{"formula": "V2Te2O9", "sg": "Fdd2, orthorhombic", "case": "hole carriers", "xc": "r2SCAN with spin–orbit coupling", "highest power factor over relaxation time (300 K) [×10¹⁰ W/(m K² s)]": 9.5, "highest power factor over relaxation time (600 K) [×10¹⁰ W/(m K² s)]": 13, "highest power factor over relaxation time (900 K) [×10¹⁰ W/(m K² s)]": 14}